DFT results

Task: estimate the DFT (r2SCAN) result for H diffusion along the Σ5 (210)[001] symmetric tilt grain boundary in bcc W (remark: this method missed its lab check).
Answer: relative energy of substitutional H, referenced to the most stable H state there 0.50 eV and relative stability of the H interstitial (energy above the lowest-energy H state there) 0.00 eV

Q: What does r2SCAN ΔSCF on r2SCAN+rVV10 geometries give for a surface O atom (bonded to 3 Al; accepting an H bond from O; 2.9 Å below the adsorbate-free surface's top heavy atom) beside the adsorbed product of the step O-H* + Si2Cl6 → O-Si(SiCl3)Cl2* + HCl (SiCl3 = trichlorosilyl) on amorphous Al2O3 with 7.2 OH per nm² (coverage 0.90 per nm²) (remark: its lab check passed, but had no case like this; one small patch, and a learned potential made the glass; the surface is metastable, as it has a lower form; the product may have lower forms)?
A: The binding energy Eb of the oxygen 1s level with respect to the vacuum level of the surface without adsorbates (calibrated to one measured line) is 535.95 eV, the O 1s binding energy shift relative to the substrate peak is -0.08 eV, the ΔBE_initial(O 1s) vs. substrate peak is -0.10 eV and the screening component of the substrate-referenced oxygen 1s binding-energy shift is 0.02 eV.

Task: estimate the r2SCAN+rVV10 on rev-vdW-DF2 geometries result for an ordered monolayer of the phosphonic acid C18H39O3P (R-PO(OH)2 → RPO3H* + H*, R = octadecyl, H* on a surface anion) on adsorbate-free monoclinic ZrO2(001) surface (remark: this kind of calculation missed its lab check; at one density or more, includes a rearrangement of the surface; at one density or more, protons moved, so the layer isn't quite the equation's product).
Answer: packing density with the lower energy per molecule (2.48 vs. 3.73) 2.48 molecules/nm²

Task: estimate the DD-RSH-CAM result for Pt on La's site in cubic La2O3 (Ia-3) (on the 24d site with 6 O neighbours at a mean 2.45 Å) (remark: spin-orbit coupling matters here, and is left out; less sure for a partly filled d or f shell; r2SCAN misplaces the host's 4f levels; the host's gap may be too wide).
Answer: trap level Et − Ev (3+/2+) 1.76 eV, trap depth Ec − Et (3+/2+) 4.46 eV, trap level Et − Ev (2+/+) 2.02 eV, trap depth Ec − Et (2+/+) 4.20 eV, trap level Et − Ev (+/0) 2.34 eV and trap depth Ec − Et (+/0) 3.88 eV

Q: What does r2SCAN+rVV10 give for the etch step *Ga + *OH + HCl(g) + H2O(g) → *Ga-Cl + H2O(g) + H2O(g) (HCl turning OH into H2O, with H2O as the proton's relay) on GaAs(110) passivated by one OH on each outermost Ga and one H on each outermost As (simulation cell with a 1.35 nm² cross-section parallel to the surface) (remark: the surface is metastable, as it has a lower form)?
A: The Ga-Cl distance of the newly formed bond in the product is 2.17 Å.

Q: What does r2SCAN+rVV10//rev-vdW-DF2 give for the reaction AlH3(N(CH3)3)* → AlH3* + N(CH3)3* on Al-terminated Al3Ti(110) precovered with 6.4 I per nm² (1.4 nm² of surface per periodic cell) (remark: the same calculation in rev-vdW-DF2 missed its lab check on clean surfaces' barriers; an adsorbed state may be short-lived; the layer has a lower arrangement that the search missed; only an estimate, as no saddle converged)?
A: The energy barrier for the surface reaction from the adsorbed initial state is 1.03 eV.

Q: What does LAK on r2SCAN geometries give for an In atom (neighbours O at 2.13, 2.14, 2.17, 2.20, 2.24 and 2.62 Å; nearest metal Ga at 3.01 Å; 4.86 Å from the defect) at an O vacancy holding one H (charge 0; as H on metal; the missing O was bonded to 2 In and 2 Ga; nearest metals Ga at 1.9 Å, Ga at 2.1 Å, In at 2.2 Å, In at 2.6 Å and Ga at 3.4 Å) in amorphous In-Ga oxide (In:Ga = 2:1) (remark: not checked against measurements; a learned potential made the glass; the structure isn't a minimum in HSE06; it may ionize in a larger cell; the isotropic part lacks core polarization; this form is never the stable one in HSE06)?
A: The ¹¹⁵In hyperfine tensor average (Axx + Ayy + Azz)/3 is 144 MHz, the smallest-magnitude principal value of the ¹¹⁵In hyperfine tensor is 141 MHz, the principal ¹¹⁵In hyperfine coupling constant of intermediate magnitude is 141 MHz and the ¹¹⁵In hyperfine coupling tensor principal component (largest in magnitude) is 150 MHz.

Task: estimate the PBEsol on r2SCAN geometries result for substitutional boron on an zirconium site in a-Ru50Zr50 (site-averaged) (remark: not checked against measurements; a learned potential made the glass; some hops differ from the host atom's; only 1 site gave a value; sites were chosen for an easy hop of the host's atom).
Answer: binding energy of the solute–V_Zr pair at neighbouring sites (positive = bound) -0.45 eV

Q: What does PBEsol at r2SCAN's lattice give for Si_{Ga}-Zn_{Ga} in CuAu-type InGaAs2 (In and Ga in alternate (001) planes (the real alloy is mostly random), charge 0, Cs symmetry, local vibrational mode: the 3rd highest of 3)?
A: The vibrational wavenumber in the harmonic approximation using a cell with 64 sites and a single k point is 335 cm⁻¹.

Task: estimate the HSE06 on r2SCAN geometries result for an O atom (bonded to 4 Zn; 3.25 Å from the defect) at interstitial H (charge +1; as a hydroxyl; nearest metals Zn at 2.2 Å, Ga at 2.5 Å, Zn at 2.5 Å, Zn at 2.9 Å and Ga at 3.0 Å) in amorphous Ga-Zn oxide (Ga:Zn = 1:2) (remark: such values missed their lab check; a learned potential made the glass).
Answer: C_Q(¹⁷O) 3.22 MHz

Task: estimate the r2SCAN+rVV10 result for the etch step (*Ge)GeCl3 + HCl(g) → *GeH + GeCl4(g) (HCl breaking the last Ge-Ge back bond) on Ge(111), with one H on each top Ge atom (1.25 nm² cell).
Answer: Ge-Cl distance at the transition state (a bond that the reaction forms) 2.65 Å, Ge-H distance at the transition state (a bond that the reaction forms) 1.92 Å, chlorine–hydrogen separation in the transition state for the bond that breaks 1.83 Å, scissile Ge–Ge bond length in the transition-state geometry 2.97 Å and lower limit on the imaginary-mode frequency νi at the saddle point 900 cm⁻¹

Q: What does PBEsol on HSE06 geometries give for Rh on Ga's site in β-Ga2O3 (C2/m) (charge +2, spin 1, on the Ga site with 6 O at a mean 2.00 Å, about Cs symmetry, nucleus: Ga with 6 O at 1.91 to 2.10 Å, 3.12 Å from the atom with the most spin, mean of 2 alike)?
A: The nuclear quadrupole coupling constant (NQCC) of gallium-69 is 15.1 MHz and the atomic spin population (Voronoi partitioning) is -0.002 electrons.

Q: What does DFT (r2SCAN) give for an O atom (of a hydroxyl; neighbours Ga at 2.00 Å (which has 5 O), Ga at 2.14 Å (6 O), In at 2.32 Å (5 O); H at 0.987 Å; 0.99 Å from the defect) at interstitial H (charge -1; as a hydroxyl; nearest metals Ga at 2.5 Å, Ga at 2.5 Å, Ga at 2.5 Å, Ga at 2.6 Å and In at 2.8 Å) in a-InGaO (In:Ga = 1:2) (remark: such values missed their lab check; a learned potential made the glass; metals trap two of the electrons, and in HSE06 such forms are almost never as stable as charge +1; includes a lasting rearrangement of the glass)?
A: The C_Q(¹⁷O) is -4.00 MHz and the asymmetry ηQ of the quadrupole coupling tensor is 0.55.

Q: What does DFT (PBEsol) give for the band of the Si-O stretch of OH bonded to Si (mixed with the bend of OH bonded to Si; motion of the slab's own bonds; the 2nd highest in wavenumber of 3 such; one mode per cell) at the reacting site after the step O-HfBr3* + H → O-HfBr2* + HBr (earlier: HfBr4 binds at O-H and loses Br as HBr) on α-cristobalite SiO2(101) with 4.9 single silanols per nm² (1.6 nm² cell) (remark: the product may have lower forms)?
A: The average length of the bonds undergoing the stretching vibration is 1.642 Å.

Task: estimate the hybrid DFT (HSE06) result for an O vacancy with added H near the interface of SiO2 on the polar faces of GaN (1.4 Å from the N-face GaN (000-1) interface (interface 2) into the amorphous SiO2) (remark: one site in one model; the passivant doesn't stay bonded at the defect; not checked against measurements).
Answer: Eb,H (positive if bound) w.r.t. interstitial H 3.9 Å into amorphous SiO2 at EF = EC(GaN) -0.06 eV

Task: estimate the harmonic transition-state theory on rev-vdW-DF2 result for the reaction CH3C(CH2)NCCH3* → CH3CNC(CH2)CH2* + H* on Co/Si-terminated CoSi2(110) (remark: this method missed its lab check on barriers; the surface itself rearranges).
Answer: log10 of the forward rate constant in s⁻¹ at 200 °C 7.8, log10 of the forward rate constant in s⁻¹ at 300 °C 8.7, log10 of the forward rate constant in s⁻¹ at 400 °C 9.4 and 300 °C reverse rate constant per site at unit coverages, log10(k/s⁻¹) 9.2